* Sr2RhIrO6 (C2/m): hybrid DFT (HSE06) largest sphere-integrated Ir moment magnitude 0.85 μ_B, largest sphere-integrated O moment magnitude 0.12 μ_B
* orthorhombic K2LiSrBr5 (Cmc21, no. 36): r2SCAN+rVV10 calculated Eg (direct) 4.96 eV
* orthorhombic dinickel silicide (Pmmn, no. 59): DFT (r2SCAN) (ρλ)_max (worst transport axis) 29.6 ×10⁻¹⁶ Ω m²
* orthorhombic Ta4Mn2Si5 (Ibam, no. 72): DFT (r2SCAN) dNN(Mn–Si) 2.43 angstrom, shortest Si–Si bond length 2.48 angstrom, dNN(Ta–Si) 2.51 angstrom
* rhombohedral K6GeBr8 (R-3, no. 148): r2SCAN+rVV10 centre of gravity of the occupied Br 4p states with respect to the top of the valence band -1.39 eV
* rhombohedral Rb2PbHgCl6 (R-3, no. 148): r2SCAN+rVV10 dNN(Hg–Cl) 2.66 angstrom, dNN(Pb–Cl) 2.83 angstrom, dNN(Rb–Cl) 3.27 angstrom
* tetragonal CoNi6Sb (P4/mmm, no. 123): DFT (r2SCAN) magnitude of the Co spin magnetic moment with spin-orbit coupling 2.10 μ_B
* rhombohedral AcScGa2O6 (R-3, no. 148): hybrid DFT (HSE06) calculated E_gap 4.88 eV
* monoclinic Rb2KUO4 (C2/m, no. 12): r2SCAN+U max. atomic-sphere spin moment ms 0.85 μ_B
* hexagonal Sc6Sb2P (P-62m, no. 189): DFT (r2SCAN) real permittivity ε′ at 633 nm -0.07, imaginary part of the relative permittivity at 633 nm 15
* Ta6Mo2Rh (C2/m): DFT (r2SCAN) ε2^inter(3 eV) 20, ε2^inter(5 eV) 13
* rhombohedral VHSe2 (R3m, no. 160): r2SCAN+rVV10 enthalpy of formation -0.61 eV per atom
* orthorhombic Li2BaSbH (Cmcm, no. 63): hybrid DFT (HSE06) calculated Eg (direct) 1.26 eV, bandgap calculated with spin–orbit coupling (SOC) 1.16 eV, calculated minimum vertical band gap in the presence of SOC 1.16 eV
* tetragonal Sr3Zr2O7 (I4/mmm, no. 139): DFT (r2SCAN) per-atom electron population of the occupied Zr(4d) states 1.8, centre of gravity of the occupied Zr 4d states with respect to the top of the valence band -2.92 eV, per-atom electron population of the occupied O(2p) states 5.1, centre of gravity of the occupied O 2p states with respect to the top of the valence band -1.68 eV
* cubic Fr2IrCl6 (Fm-3m, no. 225): r2SCAN+rVV10 electron band mass 2.70 m₀
* LaHfCo10 (Pmmm): DFT (r2SCAN) enthalpy of formation -0.02 eV per atom